Simulation summary

CuIn2PS2 (I-4m2) was studied in PET-OMat-S (machine-learned potential), where its compression modulus equals 62 GPa.